Computed values

## Ti6CuGa2 (P-62m), Hf dopant on a Ti site (HfTi) (12-fold site), site fraction 1/18
BEEF-vdW results
remark: doubtful: it includes the strain energy of another functional's geometry
substitutional energy: 0.11 eV